First-principles data

formula, space group, case, method, remark, result, observed
indium gallium aluminum antimonide InGaAlSb₃, No. 156, -, PBEsol, -, bulk modulus 48 GPa, -
TiNbAl₆ intermetallic, No. 65, -1.5% uniaxial strain parallel to [100], PET-OMat-S (machine-learned potential), -, volume 15.8 Å³ per atom, -
tungsten molybdenum oxide WMoO₆, No. 25, "+1.5% (010) biaxial strain, out-of-plane dimension fixed", PET-OMat-S (machine-learned potential), -, "energy relative to the unstrained cell 7.441 meV/atom; mean in-plane stress, positive in tension 5.298 GPa", -
potassium yttrium mercury chloride KYHg₂Cl₈, No. 8, -, PBEsol, -, formation energy -1.37 eV per atom, -
lanthanum yttrium aluminum oxide LaYAl₂O₆, No. 121, 1.5 GPa, PBE, -, volume 10.7 Å³ per atom, -
calcium zirconate, No. 99, -, PBE, doubtful, hole mass (harmonic mean over directions) 1.690 m_e, -
wurtzite magnesium sulfide, No. 186, "biaxial ε∥ = +0.8%, (0001) plane", PBE, -, computed smallest direct gap 3.294 eV, -
Sn2TeS, P4/mmm, on the lattice of Pb2TeS, PET-OMat-S (machine-learned potential), -, bulk modulus 28 GPa, -
hafnium zirconium titanium oxide Hf₂ZrTiO₈, No. 25, 15 GPa, optB88-vdW, -, computed band gap 2.38 eV, -
Ag₅PdSn₂ intermetallic, No. 25, -, LDA, -, formation energy -0.13 eV per atom, -
indium gallium oxide InGa₃O₆, No. 8, "biaxial ε∥ = -1%, (010) plane", LDA, -, computed band gap 1.56 eV, (In0.25Ga0.75)2O3 (alloy): band gap 4.55 eV (PLD film)
In₂CS, No. 160, -, SevenNet-0 (machine-learned potential), -, lowest optical phonon at the zone centre (negative if imaginary) 65.35 cm⁻¹, -